Calculated properties

Compound	Space group	System	Theory	Remark	Result	experiment
ScPtNiCu	Pmmm, #47	-	PBEsol	-	N(E) within ~0.2 eV of E_F 0.239 states/eV per atom; mean Fermi velocity ⟨v_F⟩ 3.706 10⁵ m/s; Hill-averaged shear modulus G_H 72.76 GPa; Young's modulus E in the Hill approximation 191.5 GPa; orientationally averaged unscreened plasma frequency 2.980 eV; direction-averaged ρλ 28.45 10⁻¹⁶ Ω m²	-
Nb3Ru4Cu	I4/mmm, #139	-1.2% (001) biaxial strain	PBEsol	-	lowest zone-centre optic mode frequency (negative when imaginary) 94.98 cm-1	-
Hf2Zn2Sn	Cmmm, #65	-	r2SCAN+rVV10+SOC	-	E_f -0.32 eV per atom	-
PbSnSSe	P2/m, #10	-	r2SCAN	without LO-TO splitting	highest phonon wavenumber at q = 0 (without LO–TO splitting) 204 cm-1	-
ScIrGa2	Cmcm	-	HSE06	-	N(E) within ~0.2 eV of E_F 0.454 states/eV per atom	-
WRh	P4/mmm, #123	-	r2SCAN	-	product of resistivity and electron mean free path in the ab plane 7.461 10⁻¹⁶ Ω m²; (ρλ)_c 8.687 10⁻¹⁶ Ω m²	-
wurtzite magnesium telluride	-	-	GW (G0W0@HSE06)	-	computed bandgap energy 4.16 eV	band gap = 3.49 eV (β, wurtzite, direct)
Ti2PtAg	P4/mmm, #123	-	MS-PBEl	-	E_f -0.45 eV per atom	-
fluorite-type CoSi2	Fm-3m	+2% biaxial strain in the (111) plane	PBEsol	-	product of resistivity and electron mean free path in the ab plane 9.550 10⁻¹⁶ Ω m²; (ρλ)_c 9.180 10⁻¹⁶ Ω m²; strain energy E_s 11.30 meV atom⁻¹; average of the two in-plane principal stresses (tension taken as positive) 6.848 GPa	-
Cd4ZnSSe4	R3m, #160	-	MACE-MPA-0 (machine-learned potential)	-	lowest zone-centre optic mode frequency (negative when imaginary) 24.12 cm-1	-
Ti3Cu2	I4/mmm, #139	at 8 GPa	PBEsol	-	N(E) within ~0.2 eV of E_F 0.986 states/eV per atom	-
CuPt-ordered Ga2PAs	R3m	-	r2SCAN	-	E_f -0.48 eV per atom	-